At the r2SCAN+rVV10 level, La₅CuBi₃ (space group P6₃/mcm) shows a percentage change in lattice constant a for a volume change of 1% of 0.26 and a linear strain along c (%) per 1% increase in volume of 0.48.
According to r2SCAN meta-GGA, BaPb₂BrF₅ (space group P4/nmm) has a percentage change in lattice constant a for a volume change of 1% of 0.25 and a linear strain along c (%) per 1% increase in volume of 0.50.
According to r2SCAN meta-GGA, EuRu₂As₂ (space group I4/mmm) has a percentage change in lattice constant a for a volume change of 1% of 0.04 and a linear strain along c (%) per 1% increase in volume of 0.92.
At the r2SCAN+rVV10 level, BiSbTe₃ (space group P2₁/m) shows a percentage change in lattice constant a for a volume change of 1% of 0.44, a per cent change in b-axis length for a unit-cell volume change of 1 per cent of 0.22 and a linear strain along c (%) per 1% increase in volume of 0.38.
According to r2SCAN meta-GGA, Yb2IrIn8 (space group P4/mmm) has a percentage change in lattice constant a for a volume change of 1% of 0.32 and a linear strain along c (%) per 1% increase in volume of 0.36.
At the r2SCAN+U level, Sr3ScCrO6 (space group R-3c) shows a percentage change in lattice constant a for a volume change of 1% of 0.36 and a linear strain along c (%) per 1% increase in volume of 0.27.
According to r2SCAN meta-GGA, Ag₂MgSiS₄ (space group I4̄) has a percentage change in lattice constant a for a volume change of 1% of 0.32 and a linear strain along c (%) per 1% increase in volume of 0.37.
According to r2SCAN meta-GGA, LaPt₂Si₂ (space group P4/nmm) has a percentage change in lattice constant a for a volume change of 1% of 0.37 and a linear strain along c (%) per 1% increase in volume of 0.27.
At the r2SCAN+rVV10 level, RbLiCl₂ (space group Cmcm) shows a percentage change in lattice constant a for a volume change of 1% of 0.32, a per cent change in b-axis length for a unit-cell volume change of 1 per cent of 0.24 and a linear strain along c (%) per 1% increase in volume of 0.44.
At the r2SCAN+rVV10 level, Ag2HgSiTe4 (space group I-42m) shows a percentage change in lattice constant a for a volume change of 1% of 0.34 and a linear strain along c (%) per 1% increase in volume of 0.32.
At the r2SCAN meta-GGA level, Mn₃B₄ (space group Immm) shows a percentage change in lattice constant a for a volume change of 1% of 0.27, a per cent change in b-axis length for a unit-cell volume change of 1 per cent of 0.43 and a linear strain along c (%) per 1% increase in volume of 0.30.
According to r2SCAN meta-GGA, InAlN₂ (space group Pmc2₁) has a percentage change in lattice constant a for a volume change of 1% of 0.36, a per cent change in b-axis length for a unit-cell volume change of 1 per cent of 0.32 and a linear strain along c (%) per 1% increase in volume of 0.31.
According to r2SCAN meta-GGA, Ag2Al2SeS3 (space group C2) has a percentage change in lattice constant a for a volume change of 1% of 0.36, a per cent change in b-axis length for a unit-cell volume change of 1 per cent of 0.33 and a linear strain along c (%) per 1% increase in volume of 0.26.
According to r2SCAN meta-GGA, Gd₃CdAlS₇ (space group P6₃) has a percentage change in lattice constant a for a volume change of 1% of 0.34 and a linear strain along c (%) per 1% increase in volume of 0.32.
According to r2SCAN meta-GGA, BaZn2 (space group C2/c) has a percentage change in lattice constant a for a volume change of 1% of 0.25, a per cent change in b-axis length for a unit-cell volume change of 1 per cent of 0.43 and a linear strain along c (%) per 1% increase in volume of 0.36.
At the r2SCAN meta-GGA level, ScCoGe (space group Pnma) shows a percentage change in lattice constant a for a volume change of 1% of 0.42, a per cent change in b-axis length for a unit-cell volume change of 1 per cent of 0.29 and a linear strain along c (%) per 1% increase in volume of 0.29.
According to r2SCAN meta-GGA, Na₃B₂₀ (space group Cmmm) has a percentage change in lattice constant a for a volume change of 1% of 0.29, a per cent change in b-axis length for a unit-cell volume change of 1 per cent of 0.32 and a linear strain along c (%) per 1% increase in volume of 0.39.
According to r2SCAN+rVV10, WMoS₄ (space group P6̄m2) has a percentage change in lattice constant a for a volume change of 1% of 0.10 and a linear strain along c (%) per 1% increase in volume of 0.80.
According to r2SCAN meta-GGA, NiAs-type NiBi (space group P6₃/mmc) has a percentage change in lattice constant a for a volume change of 1% of 0.33 and a linear strain along c (%) per 1% increase in volume of 0.33.
According to r2SCAN meta-GGA, Zn2SiO4 (space group R-3) has a percentage change in lattice constant a for a volume change of 1% of 0.37 and a linear strain along c (%) per 1% increase in volume of 0.26.
According to r2SCAN meta-GGA, Rb2HgF4 (space group I4/mmm) has a percentage change in lattice constant a for a volume change of 1% of 0.40 and a linear strain along c (%) per 1% increase in volume of 0.19.
At the r2SCAN meta-GGA level, Na2Ta4O11 (space group R-3c) shows a percentage change in lattice constant a for a volume change of 1% of 0.34 and a linear strain along c (%) per 1% increase in volume of 0.32.
At the r2SCAN meta-GGA level, HfAl₄C₄ (space group P3̄m1) shows a percentage change in lattice constant a for a volume change of 1% of 0.32 and a linear strain along c (%) per 1% increase in volume of 0.36.
According to r2SCAN+rVV10, Ba₄In₂Te₂Se₅ (space group P4/mbm) has a percentage change in lattice constant a for a volume change of 1% of 0.37 and a linear strain along c (%) per 1% increase in volume of 0.27.
At the r2SCAN meta-GGA level, FeGa3 (space group P42/mnm) shows a percentage change in lattice constant a for a volume change of 1% of 0.28 and a linear strain along c (%) per 1% increase in volume of 0.43.
According to r2SCAN meta-GGA, Er3Ag3Ga8 (space group Immm) has a percentage change in lattice constant a for a volume change of 1% of 0.28, a per cent change in b-axis length for a unit-cell volume change of 1 per cent of 0.33 and a linear strain along c (%) per 1% increase in volume of 0.39.
At the r2SCAN meta-GGA level, SrPtIn₂ (space group Cmcm) shows a percentage change in lattice constant a for a volume change of 1% of 0.11, a per cent change in b-axis length for a unit-cell volume change of 1 per cent of 0.58 and a linear strain along c (%) per 1% increase in volume of 0.31.
According to r2SCAN meta-GGA, Y₄Rh₉Si₅ (space group R3̄m) has a percentage change in lattice constant a for a volume change of 1% of 0.37 and a linear strain along c (%) per 1% increase in volume of 0.26.
According to r2SCAN meta-GGA, Tl₂AlF₅ (space group Cmcm) has a percentage change in lattice constant a for a volume change of 1% of 0.48, a per cent change in b-axis length for a unit-cell volume change of 1 per cent of 0.49 and a linear strain along c (%) per 1% increase in volume of 0.03.
According to r2SCAN meta-GGA, SrGd2O4 (space group Pnma) has a percentage change in lattice constant a for a volume change of 1% of 0.57, a per cent change in b-axis length for a unit-cell volume change of 1 per cent of 0.13 and a linear strain along c (%) per 1% increase in volume of 0.31.
At the r2SCAN meta-GGA level, AgPS (space group Pnma) shows a percentage change in lattice constant a for a volume change of 1% of 0.22, a per cent change in b-axis length for a unit-cell volume change of 1 per cent of 0.48 and a linear strain along c (%) per 1% increase in volume of 0.29.
According to r2SCAN meta-GGA, Ba₃Si₆O₉N₄ (space group P3) has a percentage change in lattice constant a for a volume change of 1% of 0.23 and a linear strain along c (%) per 1% increase in volume of 0.53.